First-principles data

Within HSE06@PBE, BiSSbTe₂ in R3m is found to have a computed bandgap energy of 0.2 eV.

Nb₂Se₅ in I4/mmm (at 7.5 GPa) was studied in LDA, where its computed bandgap energy equals 0.0 eV.

Within WC, BaO₂Pb in P4/mmm is found to have a computed bandgap energy of 0.7 eV.

Within PBEsol, Al₃N₆Sc₂Y in Cm is found to have a computed bandgap energy of 2.6 eV.